| crystal | symmetry | case | method | 3rd-order/2nd-order force ratio in percent for thermal displacements with classical statistics | percentage of the inverse lifetime of heat-carrying phonons due to four-phonon collisions | percentage of lattice thermal conductivity from wave-like tunnelling |
|---|---|---|---|---|---|---|
| monoclinic ordered Sr0.2Ca0.8S | C2/m | calculated at 600 K | r²SCAN | 24 | 17 | 8 |
| tetragonal Al3As2CuSe2 | P-4m2 | calculated at 600 K | r²SCAN | 26 | 25 | 3 |
| Ag4HfTe4 | I-42m | at 300 K | r2SCAN+rVV10 | 23 | 29 | 10 |
| takedaite (tricalcium borate) | - | calculated at 300 K | r²SCAN | 14 | 22 | 38 |